According to r2SCAN, amorphous Ta50Ti29Al21 oxide (remark: a learned potential made the glass) has a static dielectric constant of 18.7.

At the r2SCAN level, melt-quenched amorphous HfAlZrTiO$_{x}$ (Hf:Al:Zr:Ti = 59:18:18:5) (remark: a learned potential made the glass) shows a static dielectric constant of 19.2.

At the r2SCAN level, melt-quenched amorphous InSiGeO$_{x}$ (In:Si:Ge = 72:22:6) (remark: a learned potential made the glass) shows a static dielectric constant of 12.2.

According to r2SCAN, melt-quenched amorphous Al-Y-Si-O-N (cation ratio Al:Y:Si = 63:28:9, N/(N+O) = 0.29) (remark: a learned potential made the glass) has a static dielectric constant of 11.4.

At the r2SCAN level, melt-quenched amorphous Ge–Te–Se (21 at.% Ge, 51 at.% Te and 28 at.% Se) (remark: a learned potential made the glass) shows a static dielectric constant of 17.2.

According to r2SCAN, melt-quenched amorphous Si-B-O-N (cation ratio Si:B = 59:41, N/(N+O) = 0.26) (remark: a learned potential made the glass) has a static dielectric constant of 4.44.

According to r2SCAN, amorphous Si59H34C7 at 2.000 g/cm³ (remark: a learned potential made the glass) has a static dielectric constant of 12.9.

At the r2SCAN level, melt-quenched amorphous Si-Y-O-N (cation ratio Si:Y = 77:23, N/(N+O) = 0.66) (remark: a learned potential made the glass) shows a static dielectric constant of 10.5.

According to r2SCAN, amorphous Hf oxynitride with 11% N (remark: a learned potential made the glass) has a static dielectric constant of 20.2.

At the r2SCAN level, melt-quenched amorphous Si-Sr-O-N (cation ratio Si:Sr = 94:6, N/(N+O) = 0.53) (remark: a learned potential made the glass) shows a static dielectric constant of 7.16.

At the r2SCAN level, melt-quenched amorphous GaInSiO$_{x}$ (Ga:In:Si = 40:40:20) (remark: a learned potential made the glass) shows a static dielectric constant of 12.1.

According to r2SCAN, melt-quenched amorphous Ge–As–Te–Se (41 at.% Ge, 26 at.% As, 13 at.% Te and 20 at.% Se) (remark: a learned potential made the glass) has a static dielectric constant of 19.5.